Calculated properties

With r2SCAN ΔSCF on r2SCAN+rVV10 geometries, we obtain for a Hf atom (in C6H18HfN3; bonded to 3 N, and to 3 O of the surface) of the adsorbed product of the step O-H* + Hf(NMe2)4 → O-Hf(NMe2)3* + HNMe2 on hydroxylated monoclinic HfO2(001) surface (7.6 bridging OH/nm²) (coverage 0.95 per nm²) (remark: not checked against measurements; the product may have lower forms; less sure for a transition metal in a compound) a shift of the Hf 4f7/2 core-electron binding energy (CEBE) from that of Hf bonded to 4 N in an isolated Hf(NMe2)4 molecule of 0.38 eV, an initial-state part of the Hf 4f7/2 shift (relative to Hf bonded to 4 N in gaseous Hf(NMe2)4) of 1.24 eV and a final-state (screening) part of the Hf 4f7/2 shift (relative to Hf bonded to 4 N in gaseous Hf(NMe2)4) of -0.86 eV.